With ωB97M-V//ωB97X-D3(BJ), we obtain for the pre-reaction complex of the gas-phase reaction Al(CH3)3 + SiH3OSiOSiH3 → Al(Si(CH3)(OSiH3)2)(CH3)2 (singlet; second reactant: a molecular model of a twofold Si, which is a silylene; surface modeled: silica) (remark: not checked against measurements) an enthalpy at 298 K with respect to the infinitely separated reactants of -61.6 kJ/mol.
With PBEsol on HSE06 geometries, we obtain for an O vacancy with added N (charge -1; 0.1 Å into the Si0.5Ge0.5 from the interface; nearest its centre are N at 0.0 Å, Si at 1.6 Å and Si at 1.6 Å) in a stack of SiO2 on Si0.5Ge0.5(001) strained to Si (remark: atoms' shifts narrowly missed their lab check; one small model of the interface; the alloy is an ordered stand-in; includes a wider rearrangement of the stack; atoms move off their sites) an initial-state Si 2p XPS shift produced by the defect at a single atomic site 4.0 Å from its center of -0.27 eV, an initial-state O 1s XPS shift produced by the defect at a single atomic site 4.1 Å from its center of -0.24 eV, an initial-state Si 2p XPS shift produced by the defect at a single atomic site 4.1 Å from its center of -0.30 eV and an initial-state Ge 2p XPS shift produced by the defect at a single atomic site 4.1 Å from its center of -0.38 eV.
With r2SCAN+rVV10, we obtain for a single W adatom on Al(111) (remark: this method missed its lab check on barriers; the search for paths was incomplete; a lower route may have been missed; functionals disagree on its spin) an Ea for exchange with a surface atom of 0.225 eV.
Calculations on Li7Sn2 (Cmmm) (r2SCAN structure, axes c < a < b) with HSE yield a ballistic conductance per unit area across the (001) plane of 0.197 ×10¹⁵ S/m², a ballistic conductance per unit area across the (100) plane of 0.131 ×10¹⁵ S/m², a ballistic conductance per unit area across the (010) plane of 0.0616 ×10¹⁵ S/m², a ballistic conductance per unit area across the (110) plane of 0.113 ×10¹⁵ S/m², a ballistic conductance per unit area across the (101) plane of 0.192 ×10¹⁵ S/m² and a ballistic conductance per unit area across the (011) plane of 0.191 ×10¹⁵ S/m².
Calculations on the vacancy-chlorine pair (Vac_O–Cl_O) in m-ZrO2 (lowest-energy configuration for each charge state) with HSE (remark: the supercell may bias an open shell's anisotropy; its two charges lie on unlike sites or axes; a charge isn't stable at this strain; not checked against measurements) yield a CTL (+3/+2) referenced to the valence band edge, -2% in-plane biaxial strain on (001) of 4.075 eV.
With r2SCAN+rVV10, we obtain for zinc blende GaN with Sr on 16.7% of the cation sites and Zr on 16.7% of the cation sites (stress-free, one quasi-random Ga32Sr8Zr8N48 cell) (remark: the same calculation in HSE06 missed its lab check) a calculated electronic band gap (counting any defect levels) of 1.6 eV.
With transition-state theory with Eckart tunneling on r2SCAN-D4//ωB97X-D3(BJ), we obtain for the gas-phase silylation Ru(acac)2(CO)2 + Si2H6 → Ru(SiH3)(acac)(CO)2 + SiH3OC(CH3)(CHC(CH3)(O)) (acac: acetylacetonate) (remark: not checked against measurements; part of the path wasn't followed, so the barrier may be higher; a far lower saddle may exist) a base-10 logarithm of the limiting high-pressure rate constant k∞ in cm³ molecule⁻¹ s⁻¹ at 100 °C of -35.7, a base-10 logarithm of the limiting high-pressure rate constant k∞ in cm³ molecule⁻¹ s⁻¹ at 200 °C of -31.4, a base-10 logarithm of the limiting high-pressure rate constant k∞ in cm³ molecule⁻¹ s⁻¹ at 300 °C of -28.5 and a base-10 logarithm of the limiting high-pressure rate constant k∞ in cm³ molecule⁻¹ s⁻¹ at 400 °C of -26.5.
With HSE06 (relaxed in HSE06), we obtain for fluorine substituting for oxygen in amorphous InGaZnO4 with a low density of 5.53 g/cm³ (avg. over sites) (remark: a learned potential made the glass; not checked against measurements) an incorporation energy of ½F2 into the O vacancy (initial charge 0, final charge +1, Fermi energy at the CBM, negative if exothermic) of -4.23 eV and an incorporation energy of ½F2 into the O vacancy (initial charge +2, final charge +1, Fermi energy at the CBM, negative if exothermic) of -4.60 eV.